Computed values

C2Si (11-20) surface [#156], 8.8 Å thick film by HSE03 (remark: doubtful: the step to a band edge, which was taken from another method's bands, may not hold here) → calculated band gap 0.3 eV
cubic boron arsenide, neutral As(B) defect, cell size N_atoms = 54 by PBEsol → mean outward shift of the defect site's first shell of neighbours 0.311 Å, largest shift of a host atom 0.311 Å
HfZrN2 [#164], neutral N(i) defect, cell size N_atoms = 32 by PBE → density of states within about 0.4 eV of the Fermi level 0.249 states/eV per atom
YRh5 [#191] by rSCAN → density of states within about 0.4 eV of the Fermi level 1.164 states/eV per atom
rock-salt CsF [Fm-3m], (110) surface, 4.3 Å film by HSE06 → electron affinity 0.9 eV
Au5CuSn6 [#148] by PET-OMAD-S (machine-learned potential) → elastic constant C44 26.94 GPa, Poisson's ratio (Hill average) 0.365, longitudinal speed of sound in a polycrystal 3.250 km/s, transverse speed of sound in a polycrystal 1.498 km/s, elastic Debye temperature 179.8 K
BiSbAs2O10 [#2], neutral Vac(O) defect (site 2 of 5), relative to the pure elements, supercell of 28 atoms by PBE → defect formation energy 1.6 eV
V2Mo8Ge3Si3 [#5], neutral Va(Mo) defect (13-fold site), cell size N_atoms = 32 by PBE → density of states within about 0.4 eV of the Fermi level 0.680 states/eV per atom
Ti3Ta3Ru4Cu2 [#164] by PBEsol → density of states within about 0.4 eV of the Fermi level 0.606 states/eV per atom
GeSi5N8 [#6], neutral Vac(N) defect (site 8 of 8), cell size N_atoms = 28 by HSE06 (remark: doubtful) → calculated widest gap near the Fermi level 2.727 eV, net spin moment of the cell 0.019 μB, largest spin moment on one atom 0.001 μB
Hf2GeSiO8 [#119], neutral Vac(O) defect (next to 1 Si), cell size N_atoms = 36 by PBEsol → largest shift of a host atom 0.237 Å
spinel cadmium indate by PBE → energy of formation -1.5 eV/atom